| Formula | Space group | Case | Method | Remark | Result | lab value |
|---|---|---|---|---|---|---|
| GaAl2PAs2 | P3m1, #156 | (0001) biaxial strain, ε = -1% | PBEsol | - | lowest zone-center optical phonon frequency (negative if imaginary) 60.19 1/cm; average high-frequency dielectric constant 10.13; directionally averaged long-wavelength refractive index 3.184 | - |
| Li3Zn | Fm-3m, #225 | - | PBEsol | - | volume 15.9 A^3/atom | - |
| In2PBr | P-6m2, #187 | - | rev-vdW-DF2 | - | volume 35.9 A^3/atom | - |
| PbHgS2 | R3m | - | GW (G0W0@PBE) | - | calculated direct band gap 1.286 eV | - |
| PtPdVSi | Pmc21, #26 | - | PBEsol | - | formation energy per atom -0.39 eV/atom | - |
| BaSrRu2O6 | Amm2, #38 | -0.5% uniaxial strain parallel to [001] | MACE-MPA-0 (machine-learned potential) | - | volume 13.2 A^3/atom | - |
| In6AlAs7 | Cm | -1.6% uniaxial strain along [100] | r2SCAN | - | longest In bond length in the first coordination shell 2.652 angstrom; average strain perpendicular to the loading direction 0.547 % | - |
| In3GaS6 | R3, #146 | (0001) biaxial strain, ε = -3% | LDA | doubtful: the gap is so narrow that the bands may be inverted | electron effective mass m* 0.06 mₑ | - |
| HfO2 | P42/nmc, #137 | - | PW91 | - | calculated band gap Eg 4.59 eV | HfO2 (phase not stated): band gap 5.5 eV (bulk) |
| HfSi2O6 | C222 | - | PBEsol | - | electron effective mass m* 0.57 mₑ | - |
| NbS2Cl2 | C2/m, #12 | -1.2% uniaxial strain parallel to [001] | GW (G0W0@PBEsol) | - | calculated band gap Eg 2.43 eV | unstrained NbS2Cl2 (C2/m): band gap 1.89 eV (single crystal, 298 K, indirect, optical absorption) |
| IrAsI | - | 2D sheet, both in-plane lattice constants changed by -3% | PBE | - | N(E) within ~0.2 eV of EF 0.854 states/eV per atom | - |
| infinite-layer SrCuO2 | P4/mmm | - | LDA | - | formation energy per atom -2.01 eV/atom | - |
| P | - | sheet, -0.8% biaxial strain in its plane | vdW-DF-C09 | - | EA 4.34 eV | - |
| Ba2CoTaO6 | P4/mmm | - | revPBE | - | magnetic moment per atom 0.32 μB/atom | - |
| Sc2InGa3N6 | Pm, #6 | +2% (001) biaxial strain, out-of-plane dimension fixed | PBEsol | - | total energy per atom referenced to zero strain 12.52 meV atom⁻¹; average of the two in-plane principal stresses (tension taken as positive) 8.992 GPa | - |